| Compound | Case | Functional | Remark | Result |
|---|---|---|---|---|
| substitutional O_N in a TiN(111)/o-Hf0.5Zr0.5O2/TiN(111) stack | N = 6.3×10¹³ cm⁻², inside the electrode at 3.5 Å from interface 1, first shell of 6 Ti | GGA-PBEsol | one site in one model | QTAIM atomic charge of O -1.39 e |
| hydrogen-terminated 4H-SiC(0001) surface | neutral O atom on C's site, lateral cell size 0.98 nm² | r²SCAN+rVV10 | includes a rearrangement of the surface; charges from the smooth valence density | Bader charge of the O atom (in the second atomic layer) -1.72 e; Bader charge of the O atom (in the fourth atomic layer) -1.71 e; Bader charge of the O atom (in the sixth atomic layer) -1.74 e |
| O_N substitution in the TiN(001)/amorphous ZrO2/TiN(001) sandwich containing 5.2 extra O per nm² | outermost electrode layer at interface 1, site coordinated by 5 Ti, 8.6×10¹³ cm⁻² | LAK | one site in one model | QTAIM atomic charge of O -1.37 e |
| interstitial O in a stack of amorphous HfO2 between TiN(001) electrodes | 3.2 Å inside the electrode from interface 1, 8.6×10¹³ per cm² | HSE | one site in one model | QTAIM atomic charge of O -1.20 e |
| O interstitial in a stack of monoclinic HfO2(010) between two Mo(110) electrodes | interface 1, 3.4 Å on the electrode side, density per area 9.4×10¹³ cm⁻² | HSE | one site in one model | QTAIM atomic charge of O -1.30 e |